a Si dangling bond (backed by two N and one O) with As in place of the Si near the interface of SiO2 on Si3N4, 0.7 Å into the amorphous Si3N4 from interface 2 by TASK (remark: one site in one model; the same calculation in HSE06 missed its lab check) → 0/-1 CTL referenced to the VBM of amorphous Si3N4 1.90 eV, -1/-2 CTL referenced to the VBM of amorphous Si3N4 3.16 eV